| Formula | Case | Theory | Remark | Thermodynamic charge-state transition energy (0/-1) measured from the valence band top of amorphous InGa3Zn2O8 [eV] |
|---|---|---|---|---|
| substitutional C on an O site with added H near the amorphous HfO2/amorphous InGa3Zn2O8 interface | 1.9 Å into the a-InGa3Zn2O8 from interface 1 | HSE06 hybrid DFT | one site in one model; a metastable level; the glass itself may hold the carrier; this method missed its lab check | 2.25 |